Simulation summary

Crystal; Case; Method; Remark; Result
loss of one H atom from adsorbed BH3 to the Mo(110) surface, leaving BH2* and H*, at a fluorine precoverage of 10.7 atoms per nm²; periodic surface cell of 1.12 square nanometres; harmonic transition-state theory on r2SCAN+rVV10//rev-vdW-DF2; "the same calculation in rev-vdW-DF2 missed its lab check on clean surfaces' barriers; the layer rearranges into a higher form than its reference, and a lower one may exist; the layer has a lower arrangement that the search missed"; "log10 of the forward rate constant in s⁻¹ at 200 °C 12.4; log10 of the forward rate constant in s⁻¹ at 300 °C 12.6; log10 of the forward rate constant in s⁻¹ at 400 °C 12.7; log10 k_b (s⁻¹ per site, unit coverages) at 300 °C 8.9"
decomposition of surface-bound CCHCHCCCH2CC to surface-bound CCHCHCCCHCC and hydrogen adatom on Ir(211); -; harmonic transition-state theory on rev-vdW-DF2; this method missed its lab check on barriers; "log10 of the forward rate constant in s⁻¹ at 200 °C 3.6; log10 of the forward rate constant in s⁻¹ at 300 °C 5.3; log10 of the forward rate constant in s⁻¹ at 400 °C 6.5; log10 k_b (s⁻¹ per site, unit coverages) at 300 °C 4.3"
decomposition of surface-bound CH3CH2CH2CH3 to surface-bound CH3CH2CH2CH2 and hydrogen adatom on Ru(10-15); -; harmonic transition-state theory on RPBE//rev-vdW-DF2; the reactant is unbound in this method, so this means little; "log10 of the forward rate constant in s⁻¹ at 200 °C 6.1; log10 of the forward rate constant in s⁻¹ at 300 °C 7.1; log10 of the forward rate constant in s⁻¹ at 400 °C 7.9"
CH3CH2CHC* → CH3CHCHC* + H* step on ruthenium/silicon-terminated CsCl-type RuSi(110); -; harmonic transition-state theory on r2SCAN+rVV10//rev-vdW-DF2; the same calculation in rev-vdW-DF2 missed its lab check on barriers; "log10 of the forward rate constant in s⁻¹ at 200 °C -0.2; log10 of the forward rate constant in s⁻¹ at 300 °C 2.0; log10 of the forward rate constant in s⁻¹ at 400 °C 3.6; log10 k_b (s⁻¹ per site, unit coverages) at 300 °C 3.3"
the reaction CH3C(CH)NC(CH3)(O)O* → CH3C(CH)NC(CH3)O* + O* on Cu(111); -; harmonic transition-state theory on rev-vdW-DF2; this method missed its lab check on barriers; "log10 of the forward rate constant in s⁻¹ at 200 °C 11.1; log10 of the forward rate constant in s⁻¹ at 300 °C 11.4; log10 of the forward rate constant in s⁻¹ at 400 °C 11.7; log10 k_b (s⁻¹ per site, unit coverages) at 300 °C 4.8"
Al(CH3CH(CH2)CH3)Br2* → Al(CH3CH(CH2)CH3)Br* + Br* on the Al-terminated Al3Ti(110) surface; -; harmonic transition-state theory on optB88-vdW//rev-vdW-DF2; the same calculation in rev-vdW-DF2 missed its lab check on barriers; "log10 of the forward rate constant in s⁻¹ at 200 °C 11.5; log10 of the forward rate constant in s⁻¹ at 300 °C 11.7; log10 of the forward rate constant in s⁻¹ at 400 °C 11.8; log10 k_b (s⁻¹ per site, unit coverages) at 300 °C 12.3; log10 of the reactive sticking coefficient at 300 °C 0.0"
reaction AlCpI* → AlI* + (Cp)* on Al-terminated θ-CuAl2(001); -; harmonic transition-state theory on rev-vdW-DF2; this method missed its lab check on barriers; "log10 of the forward rate constant in s⁻¹ at 200 °C 9.0; log10 of the forward rate constant in s⁻¹ at 300 °C 9.3; log10 of the forward rate constant in s⁻¹ at 400 °C 9.5; log10 k_b (s⁻¹ per site, unit coverages) at 300 °C 8.7"
C2H5* + O* → CH3CH* + OH* on Rh(111); -; harmonic transition-state theory on RPBE//rev-vdW-DF2; -; "log10 of the forward rate constant in site⁻¹ s⁻¹ at 200 °C and unit coverages -1.1; log10 of the forward rate constant in site⁻¹ s⁻¹ at 300 °C and unit coverages 1.3; log10 of the forward rate constant in site⁻¹ s⁻¹ at 400 °C and unit coverages 3.0; log10 k_b (s⁻¹ per site, unit coverages) at 300 °C 1.8"
elementary step *Al(CH3CH(CH2)CH3)I2 → *Al(CH3CH(CH2)CH3)I + *I on Al3Sc(111) (Al/Sc-terminated); -; harmonic transition-state theory on r2SCAN+rVV10//rev-vdW-DF2; the same calculation in rev-vdW-DF2 missed its lab check on barriers; "log10 of the forward rate constant in s⁻¹ at 200 °C 11.1; log10 of the forward rate constant in s⁻¹ at 300 °C 11.3; log10 of the forward rate constant in s⁻¹ at 400 °C 11.4; log10 k_b (s⁻¹ per site, unit coverages) at 300 °C 9.7; log10 of the reactive sticking coefficient at 300 °C 0.0"
the reaction MoO2(NH2)Cl2* → MoO2Cl2* + NH2* on Mo/N-terminated β-Mo2N(001); -; harmonic transition-state theory on RPBE//rev-vdW-DF2; -; "log10 of the forward rate constant in s⁻¹ at 200 °C 7.6; log10 of the forward rate constant in s⁻¹ at 300 °C 8.5; log10 of the forward rate constant in s⁻¹ at 400 °C 9.2; log10 k_b (s⁻¹ per site, unit coverages) at 300 °C 4.6"